Calculated properties

Q: What does rev-vdW-DF2//r²SCAN+rVV10 give for the etch step (*O)2SiF2 + HF(g) + NH3(g) → (*O)SiF3 + *OH + NH3(g) (HF breaking the Si-O back bond, with NH3 as the proton's relay) on amorphous SiO2 with 4.1 OH per nm² (at a site where one Si atom starts bonded to F at 1.58, F at 1.58, O at 1.59, O at 1.61 Å, 1.45 nm² cell) (remark: not checked against measurements; a proton is already shared or passed in the adsorbed state; one patch of a glass that a learned potential made; one site of one small amorphous model; the reference surface relaxed to a lower form; the surface is metastable, as it has a lower form)?
A: The co-adsorption energy of both molecules before reaction (negative if bound) is -1.59 eV.

Q: What does r²SCAN+rVV10 give for the band of the bend of OH bonded to two Hf (the 3rd highest in wavenumber of 3 such; one mode per cell) at the reacting site after the step O-H* + HfCl4 → O-HfCl3* + HCl on (-111) facet of monoclinic HfO2 hydroxylated to 2.3 terminal and 2.3 bridging OH sites per nm² (computational cell 1.3 nm² in area) (remark: not checked against measurements; the product may have lower forms)?
A: The infrared intensity (per cell, field normal to the surface) is 71 km/mol.